DFT results

When [PbF(OH)(H2O)2] dissolved in water (seesaw geometry, singlet state) is calculated with B3LYP-D4/C-PCM with no outer waters, the highest normal-mode frequency (harmonic) is 3832 cm-1.
We ran B3LYP-D4/C-PCM with no outer waters on aqueous [Ti(SO4)(H2O)5]²⁺ (pentagonal bipyramidal, singlet, ligand bound by 2 sulfuryl O; ligand, in any protonation state: sulfate) and found that its highest normal-mode frequency (harmonic) is 3798 cm-1.
When aqueous-phase [InF3(OH)(H2O)2]− (octahedral, S = 0) is calculated with B3LYP-D4/C-PCM with no outer waters, the highest normal-mode frequency (harmonic) is 3822 cm-1.
When Ga(NH3)6³⁺ (aq) (octahedral, S = 0) is calculated with B3LYP-D4/C-PCM with no outer waters, the highest normal-mode frequency (harmonic) is 3547 cm-1.
We ran B3LYP-D4/C-PCM with no outer waters on aqueous [Hf(H2NSO3)(OH)3(H2O)2] (distorted octahedral, singlet, ligand bound by 1 sulfuryl O; ligand, in any protonation state: sulfamate) and found that its highest normal-mode frequency (harmonic) is 3845 cm-1.
We ran B3LYP-D4/C-PCM with no outer waters on [Ru(C8H5O4)(OH)(H2O)4]⁺(aq) (octahedral, doublet, ligand bound by 1 carboxyl O, protonated at carboxyl O; ligand, in any protonation state: phthalate) and found that its highest normal-mode frequency (harmonic) is 3789 cm-1.
When aqueous [Co(CH2N5)(OH)(H2O)3] (trigonal bipyramidal, quartet, ligand bound by 1 ring N; ligand, in any protonation state: 5-aminotetrazolate) is calculated with B3LYP-D4/C-PCM with no outer waters, the highest normal-mode frequency (harmonic) is 3830 cm-1.
When the [SnCl(OH)5]²⁻ anion in water (octahedral, S = 0) is calculated with B3LYP-D4/C-PCM with no outer waters, the highest normal-mode frequency (harmonic) is 3799 cm-1.
We ran B3LYP-D4/C-PCM with no outer waters on [Sn(C6H5N3)(OH)(H2O)2]⁺(aq) (distorted seesaw, singlet, ligand bound by 1 ring N, protonated at ring N; ligand, in any protonation state: benzotriazole) and found that its highest normal-mode frequency (harmonic) is 3818 cm-1.
We ran B3LYP-D4/C-PCM with no outer waters on the [Si(C3H2O4)(OH)4]²⁻ anion in water (trigonal bipyramidal, singlet, ligand bound by 1 carboxyl O; ligand, in any protonation state: malonate) and found that its highest normal-mode frequency (harmonic) is 3832 cm-1.
When the dication [Ce(C2H3O2)(H2O)7]²⁺ in water (tricapped trigonal prismatic, doublet, ligand bound by 2 carboxyl O; ligand, in any protonation state: acetate) is calculated with B3LYP-D4/C-PCM with no outer waters, the highest normal-mode frequency (harmonic) is 3840 cm-1.
When C3H4N2 in an aqueous medium (singlet, protonated at ring N; ligand, in any protonation state: pyrazole) is calculated with B3LYP-D4/C-PCM with no outer waters, the highest normal-mode frequency (harmonic) is 3608 cm-1.
When aqueous [Sn(C2H3N3)(H2O)3]²⁺ (distorted seesaw, singlet, ligand bound by 1 ring N, protonated at ring N; ligand, in any protonation state: 1,2,4-triazole) is calculated with B3LYP-D4/C-PCM with no outer waters, the highest normal-mode frequency (harmonic) is 3814 cm-1.
When aqueous [Hf(C2H4NO2)(OH)3(H2O)2] (distorted pentagonal bipyramidal, singlet, ligand bound by 1 O on N and 1 carbonyl O, protonated at amide N; ligand, in any protonation state: acetohydroxamate) is calculated with B3LYP-D4/C-PCM with no outer waters, the highest normal-mode frequency (harmonic) is 3834 cm-1.
When Co(C2H7NO)(H2O)4³⁺ (aq) (octahedral, singlet, ligand bound by 1 alcohol OH and 1 amine N, protonated at coordinated alcohol O; ligand, in any protonation state: ethanolamine) is calculated with B3LYP-D4/C-PCM with no outer waters, the highest normal-mode frequency (harmonic) is 3776 cm-1.
We ran B3LYP-D4/C-PCM with no outer waters on aqueous C6H6N3⁺ (singlet, protonated at ring N ×2; ligand, in any protonation state: benzotriazole) and found that its highest normal-mode frequency (harmonic) is 3548 cm-1.